Computed values

With rev-vdW-DF2, we obtain for atomic Si on the Al-terminated Al3Ta(110) surface (1.4 Si atoms/nm², most stable site) (remark: metastable, as a structure with a displaced host atom lies lower) a smallest of the three silicon vibration frequencies in the rigid-lattice approximation of 58 cm-1, a Si vibrational frequency (second highest of three modes, frozen lattice) of 202 cm-1 and a highest of the three Si normal-mode frequencies in a rigid host of 263 cm-1.
With rev-vdW-DF2, we obtain for Si adsorbed on Ta(110) (Si at 1.6 at./nm², strongest binding site) a smallest of the three silicon vibration frequencies in the rigid-lattice approximation of 164 cm-1, a Si vibrational frequency (second highest of three modes, frozen lattice) of 296 cm-1 and a highest of the three Si normal-mode frequencies in a rigid host of 302 cm-1.
With rev-vdW-DF2, we obtain for atomic Si on the Ir(100) surface (1.7 Si atoms/nm², most stable site) (remark: the real surface reconstructs, unlike this one) a smallest of the three silicon vibration frequencies in the rigid-lattice approximation of 273 cm-1, a Si vibrational frequency (second highest of three modes, frozen lattice) of 274 cm-1 and a highest of the three Si normal-mode frequencies in a rigid host of 296 cm-1.
Calculations on interstitial Si in the subsurface of Al/Sc-terminated Al3Sc(111) (Si areal density 1.1 nm⁻², energetically preferred site between 2.15 and 4.3 Å deep) with rev-vdW-DF2 (remark: a host atom moved far off its site; metastable, as a structure with a displaced host atom lies over 1 eV lower) yield a smallest of the three silicon vibration frequencies in the rigid-lattice approximation of 277 cm-1, a Si vibrational frequency (second highest of three modes, frozen lattice) of 278 cm-1 and a highest of the three Si normal-mode frequencies in a rigid host of 354 cm-1.